Calculated properties

Formula	Space group	Theory	Result
PN4H8At	P4/nbm, tetragonal	r2SCAN+SOC	spin splitting ΔE_VB 0.00 meV; valence-band spin-splitting strength α_v 0.00 eV Å; conduction-band spin splitting Δ_c 0.00 meV; CB spin-splitting coefficient α 0.00 eV Å
PdTeO3	P21/m	r2SCAN+SOC	spin splitting ΔE_VB 0.00 meV; valence-band spin-splitting strength α_v 0.00 eV Å; conduction-band spin splitting Δ_c 0.00 meV; CB spin-splitting coefficient α 0.00 eV Å
YSnF7	P21	r2SCAN+SOC	spin splitting ΔE_VB 1 meV; conduction-band spin splitting Δ_c 0.00 meV
Ba2Sn	Fm-3m, cubic	r2SCAN+SOC	spin splitting ΔE_VB 0.00 meV; valence-band spin-splitting strength α_v 0.00 eV Å; conduction-band spin splitting Δ_c 0.00 meV; CB spin-splitting coefficient α 0.00 eV Å
Ba2Cu2HfS5	C2/m, monoclinic	r2SCAN+SOC	spin splitting ΔE_VB 0.00 meV; valence-band spin-splitting strength α_v 0.00 eV Å; conduction-band spin splitting Δ_c 0.00 meV; CB spin-splitting coefficient α 0.00 eV Å
Li2S	Pnma	r2SCAN+SOC	spin splitting ΔE_VB 0.00 meV; valence-band spin-splitting strength α_v 0.00 eV Å; conduction-band spin splitting Δ_c 0.00 meV; CB spin-splitting coefficient α 0.00 eV Å
Cs2PtCl3F	Amm2, orthorhombic	r2SCAN+SOC	spin splitting ΔE_VB 8 meV; valence-band spin-splitting strength α_v 0.07 eV Å; conduction-band spin splitting Δ_c 0.00 meV
Cd(NO3)2·4H2O	Fdd2	r2SCAN+SOC	spin splitting ΔE_VB 1 meV; conduction-band spin splitting Δ_c 1 meV